DFT (PBE) gives Mg2Bi (P6/mmm, No. 191) an enthalpy of formation of 0.04 eV/atom.
DFT (PBE) gives LaTiSi2 (Pmn21, No. 31) (+1% biaxial strain in the (001) plane) a maximum first-shell bond length around lanthanum of 3.221 Å and a strain along the (001) plane normal of -0.614 %.
DFT (PBEsol) predicts that C15 TaV2 (Fd-3m, No. 227) has a DOS near E_F (about ±0.2 eV) of 1.323 states/eV per atom.
DFT (PBE) gives YCr2Ga3 (P6/mmm, No. 191) a magnetic moment of 0.00 μ_B/atom.